Q: What does HSE06 hybrid DFT give for germanium on the indium site with added hydrogen near the interface of a-HfO2 on a-In2O3 (d_int = 3.1 Å (in a-In2O3, from interface #1)) (remark: one site in one model; includes a wider rearrangement of the stack; its depth differs with its charge; not checked against measurements)?
A: The binding energy (positive if bound) relative to interstitial H 4.9 Å into the amorphous In2O3, Fermi level at the VBM of amorphous In2O3 is -0.32 eV and the Eb(H) referenced to H interstitial 4.9 Å inside a-In2O3, bound > 0, EF = midgap of a-In2O3 is -0.32 eV.